## ZrCr2 on 4H-SiC(000-1)
r2SCAN meta-GGA results
interface energy: 0.28 J/m²

## Fm3̄m LaTe(100)/I4̄3d Bi₄Ge₃O₁₂(100) interface
r2SCAN+rVV10 results
shortest distance across: 2.31 Å
interface dipole: -1.33 eV

## Pm3̄m CsPbF₃(110)/R3̄c GaBO₃(101̄4) interface
r2SCAN+rVV10 results
work of separation: 0.94 J/m²
shortest distance across: 1.91 Å
interface dipole: -1.99 eV

## P4/mbm Nb₃B₂(100)/F4̄3m AlSb(110) interface
r2SCAN+rVV10 results
remark: this method failed a lab check: work of separation
work of separation: 2.74 J/m²